First-principles data

crystal; space group; system; theory; remark; result
amorphous mixed oxide of indium, gallium and zinc in the atomic proportions 4:1:1; -; "Zn atom (bonded to 4 O; 3.85 Å from the defect) at an O vacancy (charge 0; the missing O was bonded to 3 In and 1 Zn; nearest metals In at 1.9 Å, In at 2.2 Å, Zn at 2.5 Å, In at 2.6 Å and Ga at 3.2 Å)"; r2SCAN; "not checked against measurements; a learned potential made the glass; with the core hole its sign may differ"; "Zn 1s BE shift (initial state only) vs. mean Zn BE of the defect-free film 0.24 eV; initial-state ΔBE(Zn 1s) vs. the same atom without the defect 0.25 eV"
antipolar orthorhombic (Pbca) ZrO₂ co-doped with 9.38 cat.% Ga and 9.38 cat.% V; -; zero external stress, random alloy modelled by one Zr₂₆Ga₃V₃O₆₄ SQS; r²SCAN+rVV10; -; crystal volume per cation-sublattice site 32.98 Å^3
Ge(100)-(2×1), with one H on each dimer atom; -; etch step (*Ge)2(*GeH)Ge(OH) + H2O(g) + NH3(g) → (*Ge)(*GeH)Ge(OH)2 + *GeH + NH3(g) (H2O breaking the Ge-Ge back bond, with NH3 as the proton's relay), 1.28 nm² cell; r²SCAN+rVV10; -; "Ge-O distance at the transition state (a bond that the reaction forms) 1.83 Å; N-H distance at the transition state (a bond that the reaction forms) 1.02 Å; Ge-H distance at the transition state (a bond that the reaction forms) 1.71 Å; scissile O–H bond length in the transition structure 1.93 Å; scissile N–H bond length in the transition structure 1.51 Å; TS bond distance of the Ge–Ge bond cleaved in the reaction 3.46 Å"
amorphous mixed oxide of indium, gallium and zinc in the atomic proportions 2:1:2; -; "O atom (bonded to 2 Ga and 1 Zn; 2.68 Å from the defect) at an O vacancy (charge 0; the missing O was bonded to 2 In and 1 Zn; nearest metals In at 1.7 Å, In at 1.9 Å, Zn at 2.0 Å, Zn at 2.9 Å and Ga at 3.6 Å)"; HSE06 on r²SCAN geometries; "such values missed their lab check; a learned potential made the glass"; ¹⁷O NMR quadrupolar coupling parameter C_Q 6.30 MHz
amorphous Si₂N₂O terminated with 1.7 NH₂, 3.4 OH and 3.4 NH per nm²; -; "surface N atom (bonded to H and Si, and to C of the adsorbate; 1.2 Å below the adsorbate-free surface's top heavy atom) beside reacted CF3COOH (inserted into a surface Si-N bond), adsorption density 0.85 nm⁻²"; r²SCAN ΔSCF on r²SCAN+rVV10 geometries; "its lab check passed, but had no case like this; one small patch, and a learned potential made the glass; the surface is metastable, as it has a lower form; other products may be lower"; "binding energy E_b of the nitrogen 1s level with respect to the vacuum level of the surface without adsorbates (calibrated to one measured line) 403.72 eV; ΔBE(N 1s) vs. the substrate peak 1.52 eV; initial-state contribution to the N 1s core-level shift relative to the substrate peak 1.00 eV; final-state term of ΔE_B(N 1s) relative to the substrate peak 0.52 eV"
the reaction HCHO* → HCO* + H* on Mo(110) precovered with 10.7 O per nm²; -; 1.12 nm² cell; RPBE//rev-vdW-DF2; the layer has a lower arrangement that the search missed; "reaction barrier measured from the adsorbed reactant 0.89 eV; ΔΔE_TS (covered − clean, each vs. gas phase) 0.91 eV"
reaction Ru(CH3C(O)CHC(CH2)O)(acac)2* → Ru(acac)2* + CH3C(O)CHC(CH2)O* on Al/Ru-terminated RuAl(110); -; acac: acetylacetonate; rev-vdW-DF2; "this method missed its lab check; a much lower path may exist; the saddle is mainly another motion than the bond's breaking"; reaction barrier measured from the adsorbed reactant 1.14 eV
niobium trialuminide (NbAl₃); I4/mmm, tetragonal; Pd dopant on a Nb site; RPBE on r²SCAN geometries; not checked against measurements; dissolution energy of Pd with elemental bulk Pd and Nb as reference states 0.51 eV
rhodium (Rh); Fm3̄m, cubic; adsorbed atomic N on the (111) surface, N* on the step hcp site, N–Rh bonds: 1 to the step edge and 2 to the terrace, one adsorbate per 8.0 Å step length, non-reconstructed (332) vicinal slab, 12.3 Å terraces, close-packed B-step with a triangular microfacet; r²SCAN+rVV10 on rescaled PBEsol geometries; "not checked against measurements; run without spin, though the metal is nearly magnetic"; energy relative to the most stable terrace site 0.10 eV
molybdenum monocarbide (MoC); P6̄m2, hexagonal; Mg diffusing by the vacancy mechanism, substitutional on the Mo site, paired with V_Mo; optB86b-vdW on r²SCAN geometries; the same calculation in r2SCAN missed its lab check; Q at fixed vacancy concentration 2.40 eV
3C-SiC:Tl (F-43m, 1.56% of C sites, [Tl] = 7.6×10²⁰ cm⁻³); -; periodic dopants in charge state q = 0, undoped lattice parameters from r2SCAN, w/o SOC; r2SCAN; "not checked against measurements; its carriers are neither clearly free nor bound"; "theoretical Ē_IB,maj − E_VBM of the lowest in-gap impurity band 1.19 eV; theoretical low-energy edge of the first majority-channel impurity band in the forbidden gap, referenced to the valence band edge 1.04 eV; theoretical E_top − E_VBM of the lowest majority-spin in-gap impurity band 1.62 eV; fractional occupation of the lowest-energy majority-spin impurity band in the gap 100 %; PDOS weight on Tl of the lowest majority-spin in-gap impurity state 30 %; weight on atoms neighboring Tl of the lowest majority-spin impurity band in the band gap 25 %"
gaseous RhCp(PH3); -; name: (cyclopentadienyl)(phosphine)rhodium; binary-encounter-Bethe (BEB) theory on G0W0 levels//ωB97X-D3(BJ); "not checked against measurements; a ground state's spin is unsure"; "total electron-impact ionization cross section Q_ion(50 eV) 25.0 Å²; total electron-impact ionization cross section Q_ion(70 eV) 25.8 Å²; total electron-impact ionization cross section Q_ion(100 eV) 24.7 Å²; total electron-impact ionization cross section Q_ion(200 eV) 19.3 Å²; total electron-impact ionization cross section Q_ion(500 eV) 11.2 Å²; total electron-impact ionization cross section Q_ion(1000 eV) 6.78 Å²"